monoclinic CeVF$_6$ [C2/m, #12] | r2SCAN+U | m$_e$* along b 7.5 mₑ | m$_e$* (2° from [001]) 13 mₑ | electron mass in a direction 2° away from the perpendicular to the b–c plane 29 mₑ
tetragonal Hg$_2$GeS$_4$ [I$\bar{4}$, #82] | r2SCAN | m$_e$* (∥ ab) 0.19 mₑ | electron m* (∥ c) 0.22 mₑ
orthorhombic NaBaInS$_3$ [Cmcm, #63] | r2SCAN+rVV10 | electron effective mass along the a axis 0.22 mₑ | m$_e$* along b 0.82 mₑ | electron m* (∥ c) 1.1 mₑ
trigonal HgNpSnCl$_6$ [P312, #149] | r2SCAN+rVV10 | m$_e$* (∥ ab) 38 mₑ | electron m* (∥ c) 36 mₑ